Calculated properties

gaseous ScF3, name: scandium trifluoride / ωB97M-V without VV10//ωB97X-D3(BJ) (remark: not checked against measurements) / average static electronic dipole polarizability: 4.15 Å3
Si–Si bond scission by HF2⁻ in water for the silicon model cluster Si(OH)3–SiH2OH, extra explicit waters: 3, etchant: 1 M, mechanism: associative / DLPNO-CCSD(T)/CBS//B3LYP-D4 plus ωB97M-V/SMD solvation (remark: this method missed its lab check) / G_rel of the product complex (25 °C, reference: infinitely separated reactants): -131.2 kJ mol⁻¹
cobalt disilicide in #225, isolated [110] wire in vacuum, 1.63 nm in diameter,, periodic Co21Si42 cell of 63 atoms, current parallel to the wire at 300 K, weighted by atomic-sphere projections / r2SCAN (remark: the k-mesh may miscount a channel) / proportion of the total ballistic conductance G_bal on atoms with reduced coordination: 64.0 %
TaBr2 adsorbed on N-terminated ε-TaN(10-11) / rev-vdW-DF2 (remark: this method missed its lab check) / formation energy E_f with respect to solid tantalum and gaseous HBr and H2: -3.65 eV
the sixth intermediate in the aqueous cleavage of the Si-N bond of Si(NH2)3-N(CH3)SiH3 (a cluster model of SiCN) by water (helped by H3PO4), 3 further explicit waters, etchant at 1 mol/L, associative path; at this point: adduct / B3LYP-D4/C-PCM / d(Si–N) for the bond to the leaving group: 1.717 Å / Si–O bond distance (new bond): 1.647 Å / ∠(new ligand–central atom–leaving group): 126 degrees
monoclinic hafnia in #14, hydrogen-hydrogen pair (H_i–H_i), μ_tot(q = +2) = 0 μB, μ_tot(q = +1) = 1 μB / DD-r2SCAN (remark: one charge is never the lowest (negative U); the pair isn't bound at some charges; such values missed their lab check) / vertical optical transition energy for electron ionization at q = +1: 1.83 eV
isolated K⁰–Ir⁰ atom pair, lowest state found, head-on (180° c.m. scattering), c.m. energies / scalar-relativistic ωB97M-V (remark: not checked against measurements; lacks spin-orbit coupling, which matters here) / distance of closest approach at 1 eV: 1.924 Å / distance of closest approach at 3 eV: 1.762 Å / distance of closest approach at 10 eV: 1.549 Å / distance of closest approach at 30 eV: 1.331 Å / distance of closest approach at 100 eV: 1.072 Å
reaction CCN* → CN* + C* on MnP-type RhSi(011) / non-spin-polarized r2SCAN+rVV10//rev-vdW-DF2 in VASP (remark: the same calculation in rev-vdW-DF2 missed its lab check; these minima needn't be the lowest) / E_a,fwd (from the adjacent pre-TS minimum): 2.004 eV / E_TS − E(local minimum just after the TS): 0.539 eV
gas-phase reaction MoOF3 → MoOF2 + F / r2SCAN+rVV10//PBE0-D3(BJ) / Δ_rH(298 K): 475.7 kJ mol⁻¹
Nb(110) with 3.3×10¹⁴ cm⁻² Br adsorbed on the terrace, etch step *NbBr3 + *Br → NbBr4(g) (the Nb is an adatom, and takes Br from the terrace), 1.23 nm² slab cell / RPBE//r2SCAN+rVV10 (remark: not checked against measurements; a higher saddle may lie on the way; other bonds change too) / reaction barrier: 0.41 eV / activation energy of the reverse reaction, measured from the adsorbed products: 0.11 eV
InGaZnO4 (amorphous), O atom (bonded to 1 In, 2 Ga and 1 Zn; to 2 Ga and 1 Zn without the defect; 3.46 Å from the defect) at interstitial H (charge -1; as a hydroxyl; nearest metals Ga at 2.4 Å, Ga at 2.6 Å, Zn at 2.9 Å, In at 2.9 Å and Zn at 3.0 Å) / LAK on r2SCAN geometries (remark: such values missed their lab check; a learned potential made the glass; it may ionize in a larger cell; metals trap two of the electrons, and in HSE06 such forms are almost never as stable as charge +1; includes a lasting rearrangement of the glass) / C_Q (e²qQ/h) of ¹⁷O: 3.60 MHz
quartz (silicon dioxide) in #154, silicon vacancy, charge -3, spin 1/2, about C1 symmetry, nucleus: Si with 4 O at 1.61 to 1.64 Å, 1.61 Å from the atom with the most spin / r2SCAN on HSE06 geometries (remark: HSE06, which gave the structure, may spread the hole too far; the isotropic part lacks core polarization) / isotropic part of the ²⁹Si hyperfine tensor: 36.7 MHz / ²⁹Si anisotropic HFCC A_aniso (A∥ = A_iso + 2A_aniso): -1.74 MHz
O2(ads) → 2 O(ads) on Ru(10-15) with 8.9 preadsorbed O atoms per nm², slab cell with a surface area of 1.35 nm² / r2SCAN+rVV10//rev-vdW-DF2 (remark: the same calculation in rev-vdW-DF2 missed its lab check on clean surfaces' barriers; the layer rearranges into a higher form than its reference, and a lower one may exist; the search may have missed a lower arrangement of the layer; any barrier to entering the layer is left out) / transition-state energy referenced to the vapor-phase reactant: -1.29 eV
amorphous InZnO_x (In/Zn = 1/3), O atom (bonded to 2 In and 2 Zn; 2.80 Å from the defect) at interstitial H (charge -1; as a hydroxyl; nearest metals Zn at 2.3 Å, Zn at 2.3 Å, Zn at 2.4 Å, Zn at 2.5 Å and Zn at 2.7 Å) / LAK on r2SCAN geometries (remark: such values missed their lab check; a learned potential made the glass; it may ionize in a larger cell; metals trap two of the electrons, and in HSE06 such forms are almost never as stable as charge +1; includes a lasting rearrangement of the glass) / C_Q (e²qQ/h) of ¹⁷O: -1.10 MHz
the gas-phase dissociative electron attachment e⁻ + AlCpCl → AlCl + Cp⁻ / B2GP-PLYP-D3(BJ)//ωB97X-D3(BJ) (remark: not checked against measurements) / 0 K thermochemical limit for the reaction: -0.24 eV
elementary step CH3NHC* + * → CH2NHC* + H* on Ir(111) / rev-vdW-DF2 (remark: this method missed its lab check) / transition-state energy relative to the adsorbed reactant: 0.96 eV
c-indium(III) oxide, potassium interstitial / HSE06 / d_min(K–O), q = +1: 2.41 Å
tetragonal (P42/nmc) ZrO2 with Sc on 6.25% of the cation sites and compensating vacancies on 1.56% of the O sites, clamped to the polar phase's (111) plane at 0% biaxial strain, in its own lowest orientation, one quasi-random Zr30Sc2O63 cell / LDA (remark: not checked against measurements) / shortest axis of the pseudocubic unit cell: 5.032 Å / middle pseudocubic lattice parameter: 5.036 Å / long-axis lattice parameter of the pseudocubic cell: 5.111 Å
the reaction NH2N* → NHN* + H* on Cu(111) / RPBE//rev-vdW-DF2 / transition-state energy relative to the adsorbed reactant: 1.40 eV
wurtzite-phase ZnO with an uncompensated oxygen vacancy concentration of 6.25% of O sites, no applied stress, Zn48O45 supercell, polarization reversed uniformly by way of the layered hexagonal phase / PBEsol (remark: the same calculation in r2SCAN+rVV10 missed its lab check; real films switch at far lower fields) / intrinsic coercive field for forward switching, from the steepest slope of the energy path: 20.3 MV/cm / homogeneous-switching coercive field from the path's steepest slope, backward: 20.3 MV/cm
alpha-Al2O3 in R-3c, C on O's site next to C on O's site, charge +2, C1 symmetry, local vibrational mode: the only one, mainly a stretch of C-C / HSE06 at r2SCAN's lattice (remark: its lab check passed, but had no case like this) / harmonic frequency ω: 1921 1/cm
ordered In0.125Al0.875N in #8, substitutional boron impurity at the aluminum site, ordered-alloy cell, site 4b, N coordination number 4, mean interatomic distance to these N atoms 1.89 Å / HSE06 / zero-phonon line energy E_ZPL for capture of an electron by the defect with charge +1: 3.72 eV / Franck–Condon shift for electron capture at charge +1: 0.91 eV / mean phonon energy E_ph for capture of an electron by the +1 charge state: 70 meV / lower bound to the Huang-Rhys S factor for electron capture at a centre in charge state +1: 13.0 / classical activation energy for non-radiative electron capture by a centre of charge +1: 2.17 eV / peak emission energy E_em for electron capture at charge +1 (if radiative): 2.81 eV
the gas-phase ligand exchange CuCl + Si2H6 → CuH + SiH3SiH2Cl / CCSD(T)//ωB97X-D3(BJ) (remark: not checked against measurements) / Δ_rH(298 K): 35.6 kJ mol⁻¹
ligand-exchange pathway from MoF6 + BCl3 to MoClF5 + BCl2F in the gas phase / transition-state theory with Eckart tunneling on PBE0-D3(BJ)//ωB97X-D3(BJ) (remark: not checked against measurements) / log10(k_∞/cm³ molecule⁻¹ s⁻¹) at 100 °C: -24.3 / log10(k_∞/cm³ molecule⁻¹ s⁻¹) at 200 °C: -22.2 / log10(k_∞/cm³ molecule⁻¹ s⁻¹) at 300 °C: -20.7 / log10(k_∞/cm³ molecule⁻¹ s⁻¹) at 400 °C: -19.7
thermal ALD of NiAl on Al/Ni-terminated NiAl(110) from Ni(EtCp)2, then Al(CH3CH(CH2)CH3)3, doses: 10 Pa for 2 s then 100 Pa for 10 s, with 5 s purges / a mean-field microkinetic model on optB88-vdW//rev-vdW-DF2 (worse than guessing on published processes) (remark: this model missed its lab check; growth from the precursor alone may be false; the model has no sink for the precursor's carbon, so any that stays limits growth; no growth of NiAl, with solid C favoured; that may be false, as this functional puts deposition too far uphill) / net Al GPC at 100 °C: 0.00 atoms/nm² / net Ni GPC at 100 °C: 0.00 atoms/nm² / net Al GPC at 300 °C: 0.34 atoms/nm² / net Ni GPC at 300 °C: 0.00 atoms/nm²
hydrogen-covered (0001) face of 4H-SiC with bilayer-high surface steps, reaction SiH2(g) + H* → SiH3* (insertion in a surface bond) at a surface C atom at a step's edge, in-plane supercell area 2.62 nm² / HSE06-D3(BJ)//r2SCAN+rVV10 (remark: not checked against measurements; a barrierless path may exist) / ΔE‡ (from the adsorbed state): 0.72 eV / reverse activation energy: 2.82 eV / ΔE‡_overall, largest rise from any state to a subsequent one: 0.72 eV
antiparallel PtS2 bilayer at the midpoint of the sliding path from AbC AcB to AbC BaC, ε_xx = ε_yy = +2%, atomic planes listed from the bottom, A/B/C for anions and a/b/c for cations / rev-vdW-DF2 (remark: not checked against measurements; sensitive to the choice of valence shells) / stacking energy with respect to AbC AcB: 27.53 meV per unit cell / vdW gap d_vdW (atomic plane to atomic plane): 2.881 Å
regular hafnium-oxygen bond near the interface of amorphous HfO2 on amorphous In3GaZn2O8, 1.7 Å into the amorphous HfO2 from interface 1, total charge 0, reaction: among the atoms of Hf-O + H2, a step that breaks Zn-O and H-H and forms In-H, Zn-O and O-H / RPBE (remark: one path at one site in one model; not checked against measurements) / energy of the initial state with respect to the neutral site plus free H2: 0.70 eV / final-state energy, E_FS, with the bare neutral site and H2 in the gas phase as the energy zero: 0.74 eV
the gas-phase dissociation BH2(tBu) → BH(tBu) + H / CCSD(T)//ωB97X-D3(BJ) (remark: not checked against measurements) / BDE at 0 K: 4.45 eV
β-silicon nitride, substitutional arsenic impurity at the silicon site, defect charge +1, conc. 1E20 cm-3, w/o free-carrier scattering, directional avg. / HSE06 (partly with r2SCAN force constants) + T-matrix and Boltzmann transport (remark: the same calculation in r2SCAN missed its lab check on dopants that give free carriers; the defect's scattering is probably a little low; this method makes the pure crystal's conductivity far too high) / κ_L (300 K, boundary MFP 20 nm): 20.0 W/m-K / κ_L (300 K, boundary MFP 100 nm): 41.4 W/m-K / κ_L (300 K, boundary MFP 1000 nm): 76.0 W/m-K
gas-phase electron-impact dissociative ionization e + MnOF → MnO⁺ + F + 2e / CCSD(T)//ωB97X-D3(BJ) (remark: not checked against measurements) / 0 K thermochemical limit for the reaction: 13.54 eV
N on Si's site with added H near the interface of SiO2 on Si(001), 2.8 Å into the Si from interface 1 / HSE06 (remark: one site in one model; shallow levels aren't counted) / most stable charge state over the full Si bandgap: 0.00 e